Computed values

Q: What does Boltzmann equation in r2SCAN+U, with Co's mass set to 24.3 give for CoMn<sub>2</sub>O<sub>4</sub> (space group I4<sub>1</sub>/amd) (temperature: 300, mass of: Co, mass: 24.3) (remark: without scattering by spins)?
A: The average lattice thermal conductivity at 300 K (BTE, r2SCAN+U) with the atomic mass of one element changed is 20.31 W/mK, the phonon thermal conductivity κ<sub>ph</sub> in the best heat-conducting direction at 300 K with the mass of one atomic species altered (Boltzmann transport, r2SCAN with a Hubbard U correction) is 23.28 W/mK, the lowest directional κ<sub>L</sub> at 300 K (r2SCAN+U, phonon BTE, one element's mass altered) is 14.37 W/mK, the ratio of highest to lowest directional lattice thermal conductivity at 300 K from the Boltzmann transport equation with r2SCAN+U and a modified atomic mass for one element is 1.62, the average κ<sub>L</sub> without isotope scattering at 300 K (r2SCAN+U BTE, one element's mass changed) is 20.32 W/mK and the a-axis phonon thermal conductivity κ<sub>ph</sub> at T = 300 K (Boltzmann transport, r2SCAN with Hubbard U, one element's mass artificially changed) is 23.28 W/mK.

Q: What does r2SCAN+U give for KMoO(PO<sub>4</sub>)Cl (space group P4/nmm)?
A: The calculated E<sub>g</sub>^dir is 2.34 eV and the calculated electronic band gap E<sub>g</sub> with SOC included is 2.33 eV.